HfZr$_{2}$Ni$_{3}$Ga$_{3}$ in Amm2 was studied in MS-B86bl, where its near-Fermi-level density of states (DOS, window half-width ≈ 0.4 eV) equals 0.443 states/eV per atom.
YbNi$_{2}$Si$_{2}$ in I4/mmm was studied in MS1 (remark: 4f levels left out), where its calculated electronic band gap equals 0.00 eV.
The (110) face of Au$_{2}$AgZn in P4/mmm (4.2 Å slab) was studied in DFT-HSE06, where its E$_{vac}$ − E$_{F}$ equals 4.47 eV.
Ag$_{2}$HgSiOTe$_{2}$Se in Cm was studied in SevenNet-0 (machine-learned potential), where its formation energy per atom equals -0.43 eV per atom.
ordered Rh$_{5}$Si$_{0.5}$Ge$_{2.5}$ in Pm was studied in DFT-r2SCAN, where its mean Si–neighbor distance (6 nearest neighbors) equals 2.453 angstrom and its mean Ge–neighbor distance (6 nearest neighbors) equals 2.485 angstrom.
Measurements on In3Se4 (phase not stated) find an optical gap of 0.55 eV (approximate, self-doped n-type). Within r²SCAN-L, a 2D form of In$_{3}$Se$_{4}$ in R-3m (1-layer) is found to have a calculated electronic band gap of 0.00 eV.
Within BEEF-vdW, Cu$_{3}$ZnSn$_{2}$O$_{6}$ in P4mm is found to have a near-Fermi-level density of states (DOS, window half-width ≈ 0.4 eV) of 0.414 states/eV per atom.
Within r²SCAN+D3(BJ)-ATM, ZrS2Br2 in C2/m (remark: doubtful: it includes the strain energy of another functional's geometry) is found to have a formation energy per atom of -1.53 eV per atom.
Substitutional Al on the C site in Cs$_{2}$MgFeC$_{6}$N$_{6}$ in Fm-3m (sublattice concentration 1/12) was studied in MS-B86bl, where its M$_{tot}$ per cell equals 1 μ_B and its maximum atom-resolved spin moment equals 0.540 μ_B.
Al$_{2}$SSe$_{2}$ in I4$_{1}$md was studied in DFT (LDA), where its calculated largest eigenvalue gap in the neighborhood of the Fermi level equals 2.441 eV and its calculated E$_{LUMO}$ − E$_{HOMO}$ equals 2.441 eV.
Within PET-MAD-S 1.6+D3(BJ) (machine-learned potential), Mg4Te3S in Amm2 is found to have a volume per atom of 31.3 Å³ per atom.
A neutral Pd vacancy (11-fold site) in Pd$_{6}$Sb$_{2}$P in P31m (27-atom supercell) was studied in DFT-PBEsol, where its near-Fermi-level density of states (DOS, window half-width ≈ 0.4 eV) equals 0.506 states/eV per atom.
Within optB86b-vdW, the (11-20) face of PbSnPo$_{2}$ in R-3m (9.2 Å slab) is found to have an E$_{vac}$ − E$_{VBM}$ of 4.56 eV.
The (11-20) surface of La2IrAg in R-3m (4.2 Å film) was studied in vdW-DF-cx, where its calculated electronic band gap equals 0.00 eV.
Within DFT-r2SCAN, substitutional B on the C site (site 3 of 4) in ZrTi$_{5}$C$_{6}$ in P4/mmm (sublattice concentration 1/24) is found to have a near-Fermi-level density of states (DOS, window half-width ≈ 0.4 eV) of 0.151 states/eV per atom.
Within PET-OMat-S (machine-learned potential), the (110) face of RhGaSb in F-43m (10.8 Å slab) is found to have a surface energy γ of 0.76 J/m2.
Within DFT-PBEsol, the (010) face of Pd$_{4}$BiAs$_{3}$ in Imm2 (18.0 Å slab) is found to have a calculated electronic band gap of 0.00 eV.
In substituting for Bi (site 1 of 2) in La8SnBi4Te3 in R-3m (1 in 8) was studied in r²SCAN+SOC, where its near-Fermi-level density of states (DOS, window half-width ≈ 0.4 eV) equals 0.373 states/eV per atom.
Substitutional Al on the Si site in SiO$_{2}$ in Pnnm (sublattice concentration 1/16) was studied in r²SCAN+D3(BJ)-ATM, where its M$_{tot}$ per cell equals 1 μ_B and its maximum atom-resolved spin moment equals 0.370 μ_B.
Within r²SCAN+rVV10, the (001) face of FeB-type HfSi (10.4 Å slab) (remark: doubtful: it includes the strain energy of another functional's geometry) is found to have a surface energy γ of 2.73 J/m2.
The (11-20) surface of B3P2As in P3m1 (9.8 Å film) was studied in DFT-r2SCAN, where its mean distance to the closest neighbouring atom equals 1.946 angstrom, its distance between the top and bottom atomic planes of the slab equals 8.784 angstrom and its minimum interatomic distance equals 1.892 angstrom.
Within DFT-r2SCAN, the (110) face of TaCu$_{2}$Al in P4mm (4.0 Å slab) is found to have a surface energy γ of 1.95 J/m2.
ordered Ba$_{1.5}$Sr$_{1.5}$LaIn$_{4}$ in I4/mmm was studied in r²SCAN+SOC (remark: doubtful: it includes the strain energy of another functional's geometry), where its formation energy per atom equals -0.56 eV per atom.
The neutral Ag self-interstitial in Au$_{4}$Ag$_{7}$Sb in C2/m (36-atom supercell) was studied in DFT-r2SCAN, where its near-Fermi-level density of states (DOS, window half-width ≈ 0.4 eV) equals 0.247 states/eV per atom.
The (100) surface of BaCuGa3 in I4mm (8.8 Å film) was studied in DFT-PBEsol, where its surface energy γ equals 0.90 J/m2.
The (11-20) face of SrMgGa$_{4}$ in P6/mmm (9.1 Å slab) was studied in mBEEF, where its E$_{vac}$ − E$_{F}$ equals 3.77 eV.
Within DFT (LDA), substitutional Au on the In site in rock-salt InP (sublattice concentration 1/27) (remark: doubtful: it includes the strain energy of another functional's geometry) is found to have a substitution energy E$_{sub}$ of 0.55 eV.
Within DFT-r2SCAN, the (11-20) face of Sc$_{4}$InC$_{2}$S in P-6m2 (5.0 Å slab) is found to have a near-Fermi-level density of states (DOS, window half-width ≈ 0.2 eV) of 0.363 states/eV per atom.
A (11-20) film of V2IrC (about 7 Å thick (on the ordered crystal's own axes)) was studied in DFT-PBEsol, where its lattice parameter a equals 4.887 angstrom, its b-axis length equals 6.699 angstrom, its mean distance to the closest neighbouring atom equals 2.090 angstrom and its vertical height h between the lowest and highest atoms equals 5.834 angstrom.
ordered Mg$_{0.5}$Hg$_{0.5}$S in Cm was studied in DFT-r2SCAN, where its lowest q = 0 optical phonon frequency ν$_{opt}$ (minus sign if imaginary) equals 58.26 cm⁻¹.
The (100) face of SrZn$_{2}$Al$_{2}$ in I4/mmm (8.4 Å slab) was studied in DFT-PBEsol, where its E$_{vac}$ − E$_{F}$ equals 3.71 eV.
Within PBEsol+D3(BJ), K$_{4}$AgAuBr$_{10}$ in P4mm (remark: doubtful: it includes the strain energy of another functional's geometry) is found to have an energy relative to the composition-weighted average of K$_{2}$AgBr$_{5}$ and K$_{2}$AuBr$_{5}$ in their I4mm forms of -0.235 meV/atom.